Compound  Symmetry  Method  Result
Sr₂BiCmO₆  No. 14  DFT (r2SCAN)  splitting between the top valence band and the next same-spin band 0.00 eV
Cs2ReCl6  Fm-3m  r2SCAN+rVV10  splitting between the top valence band and the next same-spin band 0.10 eV
AcMn₂PaO₈  No. 82  r2SCAN+U  splitting between the top valence band and the next same-spin band 0.06 eV
PtGaF₆  No. 2  DFT (r2SCAN)  splitting between the top valence band and the next same-spin band 0.68 eV
Y2NiPdO6  C2/m  r2SCAN+U  splitting between the top valence band and the next same-spin band 0.22 eV
copper(II) thiocyanate (Cu(SCN)₂)  No. 2  r2SCAN+rVV10  splitting between the top valence band and the next same-spin band 0.05 eV
RbSr₂USe₅  No. 71  r2SCAN+rVV10  splitting between the top valence band and the next same-spin band 0.33 eV
KFeHBP2O9  P-1  r2SCAN+U  splitting between the top valence band and the next same-spin band 0.01 eV
Be₂AmSi₂O₇  No. 31  DFT (r2SCAN)  splitting between the top valence band and the next same-spin band 0.00 eV
NiAs₂O₆  No. 162  r2SCAN+U  splitting between the top valence band and the next same-spin band 0.04 eV
CsK₂OsO₄  No. 119  DFT (r2SCAN)  splitting between the top valence band and the next same-spin band 1.56 eV
Cs₂CmF₆  No. 164  DFT (r2SCAN)  splitting between the top valence band and the next same-spin band 0.00 eV; E_VBM − E_VBM(opposite spin) 1.56 eV